Computed values

## a-InGaZnO4 obtained at a quenching rate of 3 K ps⁻¹, O atom (bonded to 1 In, 1 Ga and 1 Zn; 2.85 Å from the defect) at interstitial H (charge -1; as H on metal; nearest metals Zn at 1.8 Å, In at 2.0 Å, Zn at 2.1 Å, Ga at 3.1 Å and Ga at 3.4 Å)
HSE06 on r2SCAN geometries results
remark: such values missed their lab check; a learned potential made the glass; usually not the lowest form at this charge; includes a lasting rearrangement of the glass
oxygen-17 quadrupolar coupling C_Q: -4.19 MHz